{"formula": "amorphous mixed oxide of indium, gallium and zinc in the atomic proportions 1:3:6", "case": "Zn atom (bonded to 3 O; to 4 O without the defect; 2.76 Å from the defect) at an O vacancy (charge +2; the missing O was bonded to 4 Zn; nearest metals Zn at 2.1 Å, Zn at 2.6 Å, Zn at 2.8 Å, Zn at 2.9 Å and Ga at 3.5 Å)", "xc": "r2SCAN meta-GGA", "remark": "not checked against measurements; a learned potential made the glass; without the cell's charged background, about 0.2 eV higher per unit of positive charge; with the core hole its sign may differ", "initial-state Zn 1s core-level binding energy shift relative to the Zn average in the defect-free film [eV]": 0.97, "defect-induced initial-state shift in the Zn 1s binding energy of the same atom [eV]": 0.92}